When rhombohedral InSc3N4 (No. 160) ((0001) biaxial strain, ε∥ = +3.6%, ε⊥ = 0) is calculated with GW (G0W0 from r2SCAN), the calculated Eg (direct) is 2.379 eV. We ran r2SCANh on triclinic ZrSnPt2Se8 (No. 1) (under biaxial strain of +2% in the (001) plane) and found that its calculated Eg (direct) is 1.549 eV. We ran vdW-DF3-opt1 on monoclinic SiH4 (No. 15) (at 8 GPa) and found that its calculated Eg (direct) is 4.718 eV. When monoclinic Pb2Sn2MgCdSe6 (No. 5) is calculated with r2SCAN0, the calculated Eg (direct) is 1.643 eV. When trigonal CuGaOSe (No. 156) (at 10 GPa) is calculated with HSE03, the calculated Eg (direct) is 0.702 eV. We ran GW (G0W0 from PBE) on triclinic C10H10Cl2ZnN6O2 (No. 2) and found that its calculated Eg (direct) is 5.216 eV. When CaBi2SiO6 (R3) is calculated with HSE06, the calculated Eg (direct) is 4.015 eV. We ran HSE06 on monoclinic Pd2PtHg2O8 (No. 12) and found that its calculated Eg (direct) is 2.391 eV and its median ħω of optical transitions is 5.219 eV. When rhombohedral MgPb2Sn2Te5 (No. 160) is calculated with mBEEF, the calculated Eg (direct) is 0.616 eV. Measurements on Nb2O5 (orthorhombic, Pbam) at ambient pressure find a band gap of 3.5 eV. We ran DD-RSH-CAM on triclinic Nb2O5 (No. 2) (at 4 GPa) and found that its calculated Eg (direct) is 5.204 eV. We ran TASK on triclinic ZnInGaSe3Te (No. 1) (uniaxial strain ε = +2.4% along [100]) and found that its calculated Eg (direct) is 2.246 eV. We ran r2SCAN+rVV10 on ZrSnS4 (Imm2) and found that its calculated Eg (direct) is 1.274 eV. When orthorhombic C4H10N2O4 (No. 56) (under biaxial strain of +2% in the (010) plane) is calculated with HSE06+D3(BJ), the calculated Eg (direct) is 6.998 eV. When B (amorphous) is measured, the smallest direct gap is 2.08 eV (298 K, onset of direct absorption, tentative assignment, 0.37 um film, optical absorption). When α-B is calculated with PBE0, the calculated Eg (direct) is 3.127 eV. We ran B1WC on cubic MgBe3Se4 (No. 215) (under biaxial strain of +1.5% in the (001) plane) and found that its calculated Eg (direct) is 3.416 eV, its strain energy per atom is 2.658 meV per atom and its average of the two in-plane principal stresses (tension taken as positive) is 1.525 GPa. When wurtzite GeC (P63mc) (-2.25% biaxial strain in the (0001) plane, other dimensions held) is calculated with HSE06@PBE, the calculated Eg (direct) is 4.675 eV.